r2SCAN+rVV10 run on Ni₂TiTe₃ (P2₁/m), Zr substitutional on Ti, 1-in-4 replacement finished: density of states within about 0.4 eV of the Fermi energy = 0.764 states/eV per atom
vdW-DF2 run on NbW3Se6Te2 (P3m1), As substituting for Te (site 1 of 2), 1 in 6 finished: density of states within about 0.4 eV of the Fermi energy = 0.428 states/eV per atom
r2SCAN+D3(BJ) run on GaInSTe (P6̄m2), P substitutional on Te, 1-in-8 replacement finished: substitutional energy = 0.8 eV
PBEsol run on BiSnPd₁₂As₂ (P2/m) finished: heat of formation = -0.3 eV per atom
PBEsol+SOC run on Cu2CoSnSe4 (I-42m) finished: max. atomic spin moment m_s = 2.005 Bohr magnetons, maximum on-site orbital magnetic moment (absolute value) = 0.183 Bohr magnetons
LDA run on K2PbSSe (P-1), neutral S vacancy, 30-atom cell, from the pure elements (remark: doubtful: it includes the strain energy of another functional's geometry) finished: E_form = 2.5 eV
r2SCAN run on ordered Zr₀.₅Ti₀.₅As (R3m), (112̄0) face, slab thickness = 7.3 Å finished: density of states within about 0.2 eV of the Fermi energy = 0.556 states/eV per atom
r2SCAN run on Sc4Te4Se (C2/m), (110) surface, 15.1 Å film finished: density of states within about 0.2 eV of the Fermi energy = 0.510 states/eV per atom
PET-MAD-S 1.6 (machine-learned potential) run on Ag₂Li₄NaKI₈ (Cm) finished: modulus of rigidity (Hill average) = 2.76 GPa, Hill-averaged Young's modulus = 7.79 GPa, maximum zone-centre vibrational frequency of the computational cell = 313.5 cm-1, Hill-averaged Poisson ratio = 0.409, v_L (polycrystal) = 2.198 km/s, aggregate shear-wave velocity V_S = 0.864 km/s
r2SCAN+rVV10 run on Pd5Ag2Au (Cmmm) finished: density of states within about 0.4 eV of the Fermi energy = 0.820 states/eV per atom, excess enthalpy over a mechanical mixture of Cmmm Pd₅Ag₃ and Cmmm Pd₅Au₃ = -3.200 meV atom⁻¹
r2SCAN run on Rh₃IrCa₂ (R3̄m), neutral Rh-on-Ir antisite, 24-atom cell, μ_i = μ_i(pure element) finished: E_form = 0.1 eV
HSE06 run on ordered BeS₀.₅Te₀.₅ (I4̄2d), N substitutional on S, 1-in-8 replacement finished: calculated largest gap near E_F = 2.705 eV, calculated electronic gap between occupied and empty levels = 0.000 eV
rVV10 run on ZrTeHI (R3m), two-dimensional crystal, 2-layer (remark: doubtful) finished: electron affinity χ = 3.0 eV
AM05 run on strontium magnesium pyrophosphate (SrMgP₂O₇) (C2) finished: electron band mass = 0.47 m₀
MACE-MPA-0 (machine-learned potential) run on pentavanadium octasulfide (V₅S₈) (C2/m), Te substitutional on S (site 2 of 3), 1-in-16 replacement finished: substitutional energy = 1.3 eV
r2SCAN run on Al₃Ti₂ (I4/mmm), (100) face, slab thickness = 4.2 Å finished: vacuum work function = 3.7 eV
PBEsol run on BiRuO₄ (P2₁/c), (001) face, slab thickness = 3.7 Å (remark: doubtful) finished: density of states within about 0.2 eV of the Fermi energy = 0.331 states/eV per atom
PET-MAD-S 1.6 (machine-learned potential) run on Al₂AuPdCa₂Ge₂ (Pm) finished: atomic volume = 21 Å³ per atom
r2SCAN+D3(BJ) run on Pd₂ZrO₆ (P3̄1m), (112̄0) face, slab thickness = 5.1 Å finished: specific surface energy = 1.7 J/m2
r2SCAN+rVV10 run on Co2TeO3Cl2 (P21/m), sheet, 1 layer finished: magnetization M = 0.8 μ_B/atom
r2SCAN+D4 run on InNa₄Br₅ (I4/m), (100) face, slab thickness = 14.4 Å finished: electron affinity χ = 1.8 eV
r2SCAN run on L12 Rh₃Ta, (111) face, slab thickness = 4.4 Å finished: mean nearest-neighbor separation = 2.529 angstrom, geometric slab thickness excluding atomic radii = 2.177 angstrom, separation of the closest pair of atoms = 2.529 angstrom
HSE06 run on Mn₂SrF₆ (C2/m), (010) face, slab thickness = 4.1 Å (remark: not the ground state) finished: electron affinity χ = 2.1 eV
r2SCAN+D3(BJ) run on W₂TaS₆ (Cm) finished: lattice parameter a = 12.29 angstrom, length of lattice vector b = 3.228 angstrom, unit cell dimension c = 9.613 angstrom
SOGGA run on D019 Ir₃W (P6₃/mmc), Ru substitutional on Ir, 1-in-18 replacement (remark: doubtful: it includes the strain energy of another functional's geometry) finished: substitutional energy = 0.0 eV
SCAN+rVV10 run on CuAgW (I4mm) (remark: doubtful: it includes the strain energy of another functional's geometry) finished: heat of formation = 0.5 eV per atom
rVV10 run on V₂WNbS₈ (P3m1), neutral Li in an interstitial position, 36-atom supercell finished: density of states within about 0.4 eV of the Fermi energy = 0.427 states/eV per atom, degree of spin polarisation around E_F = -26.08 %, M_tot per cell = 4.998 Bohr magnetons, max. atomic spin moment m_s = 0.681 Bohr magnetons
r2SCAN run on Pd₉VNb₂ (P4/mmm) finished: lattice parameter a = 3.939 angstrom, unit cell dimension c = 11.76 angstrom
N12-SX run on MoTe2, Al substituting for Mo in a sheet, 1 in 12 (remark: doubtful) finished: calculated largest gap near E_F = 0.645 eV, calculated electronic gap between occupied and empty levels = 0.645 eV
LDA run on Ga₄CuIr₃Sr₂ (P4̄m2), neutral H in an interstitial position, 30-atom supercell finished: density of states within about 0.4 eV of the Fermi energy = 0.455 states/eV per atom
PBEsol run on Al₂Ga₂P₃Sb (P3m1), neutral Sb monovacancy, 32-atom cell, μ_i = μ_i(pure element) (remark: doubtful) finished: E_form = 1.7 eV
PBEsol run on AlWO₄ (C2/m), (110) face, slab thickness = 14.5 Å finished: E_vac − E_VBM = 5.4 eV